First-principles data

crystal, symmetry, case, functional, remark, result, observed
Ta4CoNi, "F222, no. 22", -, EAM (force field), -, energy relative to the Cmme order 0.373 meV/atom, -
TiMn4Al, "F-43m, no. 216", ε_biax = -1.5% in the (111) plane, rSCAN, -, "density of states within about 0.2 eV of the Fermi level 1.186 states/eV per atom; energy relative to the unstrained cell 6.016 meV/atom; mean in-plane stress, positive in tension -5.431 GPa", -
C14H18Br2At2N2, "P-1, no. 2", [100] axis strained uniaxially by -1.5%, HSE06, doubtful, mean electron mass 2.82 electron masses, -
HgSnSTe, "I-4m2, no. 119", -, r2SCAN, -, reflectance at 589 nm 54.00 %; refractive index at 589 nm 3.729; refractive index at 193 nm 1.278; extinction coefficient at 193 nm 1.554, -
NiSi, Pmmn, +2.4% shear strain between [100] and [001], HSE06, -, calculated band gap 0.00 eV, "unstrained NiSi (Pnma): band gap 0 eV (metallic, no gap)"
Lu2Se3, "R-3m, no. 166", -, rev-vdW-DF2, -, volume 28.2 Å³ per atom, -
InBSbAs, "Pmm2, no. 25", -, PET-OMat-S (machine-learned potential), -, energy of formation 0.30 eV per atom, -
Zr3Rh, "Pm-3n, no. 223", in the unit cell of Nb3Rh, r2SCAN, -, bulk modulus 227 GPa, -
Ti4InN2S, "P-6m2, no. 187", ε_biax = -1.2% in the (11-20) plane, HSE06, -, calculated band gap 0.00 eV, -
TaV2P3, "Immm, no. 71", P = 3 GPa, r2SCAN, -, lattice constant a 3.413 Å; lattice constant b 4.843 Å; lattice constant c 10.48 Å; density 7.204 g/cm³; mean distance to the nearest neighbour 2.361 Å; mean distance from the V site to its 6 nearest neighbours 2.412 Å, -
BaIrPb, "P4/nmm, no. 129", P = 8 GPa, PET-OMat-S (machine-learned potential), -, volume 25.9 Å³ per atom, -
MnWC2, "P6_3/mmc, no. 194", in the unit cell of MnWN2, WC, doubtful, spin polarisation near the Fermi level 16.58 %, -
WNi7, P-6m2, +3% uniaxial strain along [1-100], EAM (force field), -, "energy relative to the unstrained cell 2.823 meV/atom; uniaxial stress, positive in tension 3.157 GPa", -
LaSm3N4, "Pm-3m, no. 221", [110] axis strained uniaxially by -1.2%, HISS, -, net moment 1.88 μB per atom, -
Sc4RhAg3, P4/mmm, -, WC, -, calculated band gap 0.00 eV, -
Ti2Rh4NiPd, Cmmm, -, PET-OMat-S (machine-learned potential), -, energy of formation -0.59 eV per atom, -